When CuAgO (Cmme) is calculated with DFT-r2SCAN (remark: doubtful: the cell and its end members may not have kept one structure), the mixing enthalpy with respect to Pn-3m Cu2O and Pn-3m Ag2O is -33.27 meV atom⁻¹.